Calculations on a (133) twin in C54-type TiSi2 (lattice parameters labelled so that a < b < c) with r²SCAN yield a largest cavity radius, center to nearest nucleus of 1.80 Å.
Calculations on the asymmetric 27.8° grain boundary (2 -8 7)/(-10 4 1) (Σ13) in bcc Mo with r²SCAN yield a radius of the largest sphere containing no nuclei of 2.12 Å.
Calculations on the (10-13) twin in WC-type TaN with r²SCAN yield a largest cavity radius, center to nearest nucleus of 2.03 Å.
Calculations on the asymmetric 61° grain boundary (-7 -1 2)/(-5 3 2) in MnP-type RhSi with r²SCAN (remark: a lower structure may exist) yield a radius of the largest sphere containing no nuclei of 2.20 Å.
With r²SCAN, we obtain for the Σ19 (331)[1-10] STGB in fcc Ir a largest cavity radius, center to nearest nucleus of 2.14 Å.
Calculations on the Σ17 [1-10](334) STGB of an fcc silver bicrystal with r²SCAN (remark: a lower structure may exist; may depend on the cell's size) yield a largest cavity radius, center to nearest nucleus of 2.20 Å.
With r²SCAN, we obtain for the asymmetric 35.4° grain boundary (1 -4 1)/(-11 -4 5) (Σ27) in fcc Cu a radius of the largest sphere containing no nuclei of 1.98 Å.
With r²SCAN, we obtain for the Σ35 (513)[11-2] symmetric tilt grain boundary in rock-salt MgO a largest cavity radius, center to nearest nucleus of 2.25 Å.